DFT results

crystal & symmetry & system & method & vacuum work function [eV] \\
\hline
Ni2PdZr2 & - & (100)-oriented film, slab thickness of about 10 Å, surface indexed in the ordered cell & PBEsol & 3.8 \\
Al5CuRu4 & - & (110)-oriented film, ~9 Å thick ({310} of the parent cubic lattice), outermost Ru replaced by Ir & LDA & 4.7 \\
Mo3WNb (110) surface & I4mm, #107 & slab thickness = 4.5 Å & r²SCAN & 4.4 \\
SnPtRuSc (100) surface & I-4m2, #119 & slab thickness = 10.7 Å & r2SCAN+SOC & 4.0 \\